Calculated properties

At the PBEsol level, La4Y6PdPt3 (P1) shows a calculated density of 7.808 g/cm³, a mean distance to the closest neighbouring atom of 2.896 Å, an a-axis length of 6.515 Å, a cell parameter along the b axis of 7.429 Å, a c-axis length of 8.633 Å and an average distance between Pt and its 7 nearest neighbours of 2.927 Å.
According to r2SCAN, Fe12ZnInGe2 (I4/mmm) has a calculated density of 8.243 g/cm³, a mean distance to the closest neighbouring atom of 2.577 Å, an a-axis length of 5.245 Å, a c-axis length of 14.58 Å, an average distance between Zn and its 12 nearest neighbours of 2.609 Å and an average distance between In and its 12 nearest neighbours of 2.650 Å.
At the r2SCAN level, Ni3PdB2 (Pm) shows a calculated density of 8.341 g/cm³, a mean distance to the closest neighbouring atom of 2.042 Å, an average distance between Pd and its 3 nearest neighbours of 2.174 Å and an average distance between Ni and its 3 nearest neighbours of 2.034 Å.
According to r2SCAN, Ba6RuOsN6O (R3) has a calculated density of 6.199 g/cm³, a mean distance to the closest neighbouring atom of 2.232 Å, an a-axis length of 8.084 Å, a c-axis length of 17.26 Å, an average distance between Os and its 3 nearest neighbours of 1.806 Å and an average distance between Ru and its 3 nearest neighbours of 1.826 Å.
According to r2SCAN+D3(BJ), Ta2MoWSe8 (Pm) has a calculated density of 8.303 g/cm³, a mean distance to the closest neighbouring atom of 2.558 Å, an a-axis length of 5.856 Å, a cell parameter along the b axis of 3.383 Å, a c-axis length of 13.00 Å and a conventional-cell β of 98.60 deg.
According to r2SCAN, Pt4AlGa (Pmc21) has a calculated density of 16.43 g/cm³, a mean distance to the closest neighbouring atom of 2.580 Å, an a-axis length of 2.816 Å, a cell parameter along the b axis of 9.398 Å, a c-axis length of 6.696 Å and an average distance between Pt and its 12 nearest neighbours of 2.790 Å.
According to r2SCAN, Ru2Cu3Pt5Al4 (Amm2) has a calculated density of 12.44 g/cm³, a mean distance to the closest neighbouring atom of 2.609 Å, an a-axis length of 3.899 Å, a cell parameter along the b axis of 3.898 Å, a c-axis length of 25.93 Å and an average distance between Cu and its 12 nearest neighbours of 2.676 Å.
At the r2SCAN level, CaTi2In4 (I4/mmm) shows a calculated density of 6.378 g/cm³, a mean distance to the closest neighbouring atom of 2.959 Å, an a-axis length of 7.402 Å, a c-axis length of 5.655 Å and an average distance between In and its 11 nearest neighbours of 3.114 Å.
At the r2SCAN level, Sc8AlInBi2N4 (Imm2) shows a calculated density of 5.889 g/cm³, a mean distance to the closest neighbouring atom of 2.450 Å, an a-axis length of 3.321 Å, a cell parameter along the b axis of 28.84 Å, a c-axis length of 5.744 Å and an average distance between In and its 12 nearest neighbours of 3.203 Å.
According to r2SCAN, Cs2K2Zn4Sb3P (Cm) has a calculated density of 4.332 g/cm³, a mean distance to the closest neighbouring atom of 2.907 Å, an a-axis length of 23.79 Å, a cell parameter along the b axis of 4.435 Å, a c-axis length of 7.690 Å and a conventional-cell β of 108.8 deg.
At the r2SCAN level, B2 YZn (Pm-3m) shows a calculated density of 5.660 g/cm³, a mean distance to the closest neighbouring atom of 3.086 Å and an average distance between Zn and its 8 nearest neighbours of 3.086 Å.
According to r2SCAN, Sc4As2PSe (P4/mmm) has a calculated density of 4.569 g/cm³, a mean distance to the closest neighbouring atom of 2.713 Å, an a-axis length of 5.426 Å, a c-axis length of 5.427 Å, an average distance between As and its 6 nearest neighbours of 2.713 Å and an average distance between P and its 6 nearest neighbours of 2.713 Å.
According to HSE06, Zn2AgF5 (Cmcm) has a calculated density of 5.178 g/cm³, a mean distance to the closest neighbouring atom of 2.075 Å, an a-axis length of 3.961 Å, a cell parameter along the b axis of 10.59 Å, a c-axis length of 10.20 Å and an average distance between Zn and its 6 nearest neighbours of 2.054 Å.
According to r2SCAN, SrCa3Ag8 (C2) has a calculated density of 6.252 g/cm³, a mean distance to the closest neighbouring atom of 2.906 Å, an a-axis length of 8.773 Å, a cell parameter along the b axis of 8.179 Å, a c-axis length of 8.736 Å and a conventional-cell β of 114.9 deg.
At the HSE06 level, AgAlSiSe4 (I-4) shows a calculated density of 4.569 g/cm³, a mean distance to the closest neighbouring atom of 2.358 Å, an a-axis length of 5.834 Å, a c-axis length of 10.22 Å and an average distance between Se and its 3 nearest neighbours of 2.455 Å.
At the r2SCAN level, YScGe4 (P2/c) shows a calculated density of 5.672 g/cm³, a mean distance to the closest neighbouring atom of 2.671 Å, an a-axis length of 5.458 Å, a cell parameter along the b axis of 5.460 Å, a c-axis length of 8.764 Å and a conventional-cell β of 108.0 deg.